| Formula | Symmetry | Case | Theory | Result |
|---|---|---|---|---|
| epsilon-GaSe | - | neutral vacancy on the Se sublattice, Wyckoff site 2g, x = 0, y = 0, z = 0.35, selenium-rich environment | r²SCAN+rVV10 | unrelaxed defect formation energy 3.53 eV; change in net magnetisation 0.0 Bohr magnetons |
| RhGeTe$_3$ | R$\bar{3}$ | H at an interstitial site, in the growth regime where the defect forms most readily | r²SCAN+rVV10 with HSE06 band edges | defect formation energy at mid-gap 1.65 eV |